DFT results

* Zr2SiAsTe2 (space group P-4m2): r2SCAN+D3(BJ) softest optical mode frequency at q = 0 (negative if unstable) 68.05 1/cm
* orthorhombic silicon(IV) sulfide, -0.5% strain applied along the [100] axis: r2SCAN+D3(BJ) softest optical mode frequency at q = 0 (negative if unstable) 83.58 1/cm
* barium indium oxide (BaIn2O4) (space group I4_1/amd): r2SCAN+D3(BJ)-ATM softest optical mode frequency at q = 0 (negative if unstable) 99.01 1/cm, average ε_∞ 4.017, n_avg (long-wavelength limit, mean over directions) 2.004, signed birefringence (n_ε − n_ω) 0.000
* Ca2HgNAs (space group P4/mmm), on the lattice of Ca2HgNSb: PBEsol softest optical mode frequency at q = 0 (negative if unstable) 16.22 1/cm